DFT results

Calculations on Tl2PbNpF8 [I-4m2] with DFT-r2SCAN yield a nearest neighbours (Np–F) of 2.29 Å, a nearest neighbours (Pb–F) of 2.60 Å and a nearest neighbours (Tl–F) of 2.75 Å.
With DFT-r2SCAN, we obtain for Sc₈N₅ [R-3m, No. 166] a mean Bader charge (Sc) of 1.50 e and a mean Bader charge (N) of -2.00 e.
With r2SCAN+SOC, we obtain for SrAg2Se2 [P-3m1] a valence split off energy of 0.22 eV, a valence spin splitting of 0.00 meV, a valence spin splitting coefficient α of 0.00 eV Å, a conduction spin splitting of 0.00 meV and a conduction spin splitting coefficient α of 0.00 eV Å.
Calculations on ZrGa₂ [Imma, No. 74] with DFT-r2SCAN yield a formation energy of -0.64 eV per atom.
Calculations on Y₃Co₂In [P4/mmm, No. 123] with DFT-r2SCAN yield a bulk modulus of 69 GPa.
With r2SCAN+U, we obtain for K₃Cu₂MnCl₉ [P-3m1, No. 164] a nearest neighbours (Cu–Cl) of 2.40 Å, a nearest neighbours (Mn–Cl) of 2.45 Å and a nearest neighbours (K–Cl) of 3.39 Å.
With DFT-r2SCAN, we obtain for Nb₃W₅ [Im-3m, No. 229] a bulk modulus of 266 GPa.
Calculations on TlAg₂SrCl₈ [P2/m, No. 10] with r2SCAN+rVV10 yield an electron mass (along b) of 1.3 m_e and an electron mass (along a) of 45 m_e.
Calculations on Sc6RuBi2 [P-62m] with DFT-r2SCAN yield a shear modulus of 39.5 GPa, a Young's modulus of 101 GPa, a Poisson ratio of 0.27, a density of 6.28 g/cm³, a hydrostatic bulk modulus of 74.1 GPa and a universal anisotropy index of 0.26.
With DFT-HSE06, we obtain for NaHoSiO4 [Pnma] (remark: 4f levels left out) a theoretical least direct gap of 6.23 eV.
Calculations on iron mercury thiocyanate [I-4, No. 82] with DFT-r2SCAN yield a bulk over shear modulus of 1.93, a longitudinal sound speed of 2.24 km/s, a transverse sound speed of 1.24 km/s, a mean sound speed of 1.38 km/s, a Debye temperature of 151 K and a minimum lattice thermal conductivity of 0.35 W/(m K).
With DFT-r2SCAN, we obtain for La₅Pd₅Au₂ [C2/m, No. 12] a formation energy of -0.84 eV per atom.